Computed values

## Cr1 Mn1 S2 in C2/m, monoclinic
DFT-r2SCAN results
maximum magnetic moment on an individual atom: 4.26 μB
magnetization: 0.00 T

## MgBe2H6 in C2/m
r²SCANh results
mean atomic volume: 10 Å^3/atom

## RbLi4Ca2Sb3 in R-3m
DFT-r2SCAN results
E$_{f}$: -0.9 eV atom⁻¹

## Ba1 Mn4 P2 Si1 in P4/mmm, tetragonal
DFT-r2SCAN results
ρ: 4.75 g cm⁻³
energy above the lowest-energy combination of other phases: 82 meV atom⁻¹
cohesive energy E$_{c}$: 4.00 eV atom⁻¹

## As1 I2 La2 in P$\bar{3}$m1, trigonal
r²SCAN+D4 results
net magnetization: 0.0 μB/atom

## ReAl in P4/nmm, no spin
DFT-r2SCAN results
E$_{f}$: -0.4 eV atom⁻¹

## Mn1 Sb1 Sc1 in P4/nmm, tetragonal
DFT-r2SCAN results
mean atomic volume: 20 Å^3/atom

## cubic perovskite CsCdF3 in Pm-3m
r²SCAN+rVV10 results
net magnetization: 0.0 μB/atom

## Co2 Fe1 Zn1 in Fm$\bar{3}$m, cubic
DFT-PBE results
net magnetization: 1.2 μB/atom

## LaPS in Pnma
DFT-PBE results
ρ: 4.92 g cm⁻³
energy above the lowest-energy combination of other phases: 92 meV atom⁻¹
cohesive energy E$_{c}$: 5.17 eV atom⁻¹

## Al1 Be3 Cu1 Se5 in P1, triclinic
r²SCANh results
E$_{f}$: -0.9 eV atom⁻¹

## Cu1 Ni4 O5 in I4/m, tetragonal
DFT-r2SCAN results
shear elastic modulus: 88 GPa
Young's modulus: 231 GPa